Calculated properties

Compound  Space group  Theory  Result
Sc3CoC4  Immm  r2SCAN meta-GGA  C a-axis RMS displacement at 298 K 0.069 angstrom; √⟨u_b²⟩ of C at 298 K 0.060 angstrom; u_rms of C along c at 298 K 0.063 angstrom
Li3NbO4  P2/c  r2SCAN meta-GGA  Li a-axis RMS displacement at 298 K 0.125 angstrom; √⟨u_b²⟩ of Li at 298 K 0.127 angstrom; u_rms of Li along c at 298 K 0.125 angstrom; Nb a-axis RMS displacement at 298 K 0.075 angstrom; √⟨u_b²⟩ of Nb at 298 K 0.066 angstrom; u_rms of Nb along c at 298 K 0.061 angstrom
BiAlO3  No. 148  r2SCAN+rVV10  u_rms of Bi along c at 298 K 0.130 angstrom; rms thermal displacement of Bi atoms normal to the c axis at 298 K 0.082 angstrom; u_rms of Al along c at 298 K 0.146 angstrom; rms thermal displacement of Al atoms normal to the c axis at 298 K 0.064 angstrom; u_rms of O along c at 298 K 0.153 angstrom; rms thermal displacement of O atoms normal to the c axis at 298 K 0.077 angstrom
tavorite LiFe(SO4)F  No. 2  r2SCAN+U  Li a-axis RMS displacement at 298 K 0.114 angstrom; √⟨u_b²⟩ of Li at 298 K 0.134 angstrom; u_rms of Li along c at 298 K 0.166 angstrom; Fe a-axis RMS displacement at 298 K 0.096 angstrom; √⟨u_b²⟩ of Fe at 298 K 0.099 angstrom; u_rms of Fe along c at 298 K 0.095 angstrom
AlGeO3  No. 162  r2SCAN meta-GGA  u_rms of Al along c at 298 K 0.072 angstrom; rms thermal displacement of Al atoms normal to the c axis at 298 K 0.056 angstrom; u_rms of Ge along c at 298 K 0.055 angstrom; rms thermal displacement of Ge atoms normal to the c axis at 298 K 0.057 angstrom; u_rms of O along c at 298 K 0.078 angstrom; rms thermal displacement of O atoms normal to the c axis at 298 K 0.064 angstrom
BaGa2O4  No. 36  r2SCAN meta-GGA  O a-axis RMS displacement at 298 K 0.107 angstrom; √⟨u_b²⟩ of O at 298 K 0.101 angstrom; u_rms of O along c at 298 K 0.102 angstrom
CaMg2Au  No. 63  r2SCAN meta-GGA  Ca a-axis RMS displacement at 298 K 0.112 angstrom; √⟨u_b²⟩ of Ca at 298 K 0.101 angstrom; u_rms of Ca along c at 298 K 0.126 angstrom; Mg a-axis RMS displacement at 298 K 0.112 angstrom; √⟨u_b²⟩ of Mg at 298 K 0.120 angstrom; u_rms of Mg along c at 298 K 0.105 angstrom
MgFeTi4O10  No. 38  r2SCAN+U  Ti a-axis RMS displacement at 298 K 0.068 angstrom; √⟨u_b²⟩ of Ti at 298 K 0.060 angstrom; u_rms of Ti along c at 298 K 0.066 angstrom; O a-axis RMS displacement at 298 K 0.075 angstrom; √⟨u_b²⟩ of O at 298 K 0.090 angstrom; u_rms of O along c at 298 K 0.076 angstrom
Fe2InSnO6  No. 1  r2SCAN+U  Sn a-axis RMS displacement at 298 K 0.059 angstrom; √⟨u_b²⟩ of Sn at 298 K 0.059 angstrom; u_rms of Sn along c at 298 K 0.061 angstrom; O a-axis RMS displacement at 298 K 0.072 angstrom; √⟨u_b²⟩ of O at 298 K 0.073 angstrom; u_rms of O along c at 298 K 0.078 angstrom
KBePO4  No. 33  r2SCAN meta-GGA  K a-axis RMS displacement at 298 K 0.116 angstrom; √⟨u_b²⟩ of K at 298 K 0.140 angstrom; u_rms of K along c at 298 K 0.132 angstrom; Be a-axis RMS displacement at 298 K 0.087 angstrom; √⟨u_b²⟩ of Be at 298 K 0.084 angstrom; u_rms of Be along c at 298 K 0.080 angstrom
Sr2Mn(BO3)2  No. 12  r2SCAN+U  Sr a-axis RMS displacement at 298 K 0.073 angstrom; √⟨u_b²⟩ of Sr at 298 K 0.085 angstrom; u_rms of Sr along c at 298 K 0.090 angstrom; Mn a-axis RMS displacement at 298 K 0.085 angstrom; √⟨u_b²⟩ of Mn at 298 K 0.074 angstrom; u_rms of Mn along c at 298 K 0.078 angstrom
Ba2LaAg5S6  No. 12  r2SCAN meta-GGA  La a-axis RMS displacement at 298 K 0.094 angstrom; √⟨u_b²⟩ of La at 298 K 0.083 angstrom; u_rms of La along c at 298 K 0.091 angstrom; S a-axis RMS displacement at 298 K 0.106 angstrom; √⟨u_b²⟩ of S at 298 K 0.105 angstrom; u_rms of S along c at 298 K 0.105 angstrom